KLiBe2As2 in P-3m1 / HSE06 / computed band gap: 1.98 eV